ScGa2Al (space group P4/mmm) by r2SCAN -> shear modulus 57.8 GPa, Young's modulus 142 GPa, Poisson ratio 0.23, density 5.23 g/cm³, hydrostatic bulk modulus 86.9 GPa, universal anisotropy index 0.07
Cs<sub>3</sub>NaIrO<sub>6</sub> (space group R-3c, #167) by r2SCAN -> mean electron mass 6.00 electron masses